Compound & Symmetry & Case & Method & Calculated Kane energy E_P of the lowest direct interband transition [eV] \\
\hline
MgAl2GeSb4 & I-4, No. 82 & - & r2SCAN+rVV10 & 3.27 \\
magnesium aluminum telluride (MgAl2Te4) & R-3m, No. 166 & - & r2SCAN+rVV10 & 0.39 \\
magnesium chloride (MgCl2) & P-31m, No. 162 & gap: HSE06, wavelength: 589, thickness: 500 & r²SCAN & 1.90 \\